Simulation summary

[r2SCAN meta-GGA] Ca3RhIn2 (C2/c): Ca 3d contribution to N(EF) in states per eV per Ca atom = 0.25, Rh 4d contribution to N(EF) in states per eV per Rh atom = 0.41, In 5s contribution to N(EF) in states per eV per In atom = 0.015, In 5p contribution to N(EF) in states per eV per In atom = 0.53
[r2SCAN meta-GGA] Sc6CoZn3 intermetallic (P2_1/m): Sc 3d contribution to N(EF) in states per eV per Sc atom = 0.79, Co 3d contribution to N(EF) in states per eV per Co atom = 0.25, Zn 3d contribution to N(EF) in states per eV per Zn atom = 0.017
[r2SCAN meta-GGA] Ca2Pd2Ag (C2/c): Ca 3d contribution to N(EF) in states per eV per Ca atom = 0.22, Pd 4d contribution to N(EF) in states per eV per Pd atom = 0.095, Ag 4d contribution to N(EF) in states per eV per Ag atom = 0.034
[r2SCAN meta-GGA] Y2ZnIn3 intermetallic (P6_3/mmc): Y 4d contribution to N(EF) in states per eV per Y atom = 0.75, Zn 3d contribution to N(EF) in states per eV per Zn atom = 0.012, In 5s contribution to N(EF) in states per eV per In atom = 0.016, In 5p contribution to N(EF) in states per eV per In atom = 0.28
[r2SCAN meta-GGA] Pt3Ga2As (platinum gallium arsenide) (Cmcm): Pt 5d contribution to N(EF) in states per eV per Pt atom = 0.27, Ga 4s contribution to N(EF) in states per eV per Ga atom = 0.065, Ga 4p contribution to N(EF) in states per eV per Ga atom = 0.34, As 4s contribution to N(EF) in states per eV per As atom = 0.071, As 4p contribution to N(EF) in states per eV per As atom = 0.48
[r2SCAN meta-GGA] BaPd2Si (barium palladium silicide) (P6_3/mmc): Ba 5d contribution to N(EF) in states per eV per Ba atom = 0.54, Pd 4d contribution to N(EF) in states per eV per Pd atom = 0.30, Si 3p contribution to N(EF) in states per eV per Si atom = 0.74
[r2SCAN meta-GGA] TaRu7 (P-6m2): Ta 5d contribution to N(EF) in states per eV per Ta atom = 0.52, Ru 4d contribution to N(EF) in states per eV per Ru atom = 0.98
[r2SCAN meta-GGA] Nb2Ru5ZnB2 (P4/mbm): Nb 4d contribution to N(EF) in states per eV per Nb atom = 0.52, Ru 4d contribution to N(EF) in states per eV per Ru atom = 0.64, Zn 3d contribution to N(EF) in states per eV per Zn atom = 0.049, B 2p contribution to N(EF) in states per eV per B atom = 0.083
[r2SCAN meta-GGA] Sc2HfAg intermetallic (P4/mmm): Sc 3d contribution to N(EF) in states per eV per Sc atom = 0.96, Hf 5d contribution to N(EF) in states per eV per Hf atom = 1.00, Ag 4d contribution to N(EF) in states per eV per Ag atom = 0.036
[r2SCAN meta-GGA] TiFe4Au intermetallic (F-43m): Ti 3d contribution to N(EF) in states per eV per Ti atom = 0.79, Fe 3d contribution to N(EF) in states per eV per Fe atom = 0.38, Au 5d contribution to N(EF) in states per eV per Au atom = 0.086
[r2SCAN meta-GGA] pentatitanium trisilicide (Ti5Si3) (I4/mcm): Ti 3d contribution to N(EF) in states per eV per Ti atom = 0.94, Si 3p contribution to N(EF) in states per eV per Si atom = 0.11
[r2SCAN meta-GGA] FePd4Cu intermetallic (Cmmm): Fe 3d contribution to N(EF) in states per eV per Fe atom = 0.66, Pd 4d contribution to N(EF) in states per eV per Pd atom = 0.35, Cu 3d contribution to N(EF) in states per eV per Cu atom = 0.16
[r2SCAN+rVV10] SrAuBi3 intermetallic (Pmn2_1): Sr 4d contribution to N(EF) in states per eV per Sr atom = 0.20, Au 5d contribution to N(EF) in states per eV per Au atom = 0.083, Bi 6s contribution to N(EF) in states per eV per Bi atom = 0.024, Bi 6p contribution to N(EF) in states per eV per Bi atom = 0.38
[r2SCAN meta-GGA] Y5In2Ga2 (Cmce): Y 4d contribution to N(EF) in states per eV per Y atom = 0.85, In 5s contribution to N(EF) in states per eV per In atom = 0.034, In 5p contribution to N(EF) in states per eV per In atom = 0.73, Ga 4s contribution to N(EF) in states per eV per Ga atom = 0.008, Ga 4p contribution to N(EF) in states per eV per Ga atom = 0.19
[r2SCAN+rVV10] TiTeSe (P2/m): Ti 3d contribution to N(EF) in states per eV per Ti atom = 0.62, Te 5s contribution to N(EF) in states per eV per Te atom = 0.006, Te 5p contribution to N(EF) in states per eV per Te atom = 0.14, Se 4p contribution to N(EF) in states per eV per Se atom = 0.092
[r2SCAN meta-GGA] La2CuZn5 (Cmcm): La 5d contribution to N(EF) in states per eV per La atom = 1.43, La 4f contribution to N(EF) in states per eV per La atom = 0.14, Cu 3d contribution to N(EF) in states per eV per Cu atom = 0.11, Zn 3d contribution to N(EF) in states per eV per Zn atom = 0.011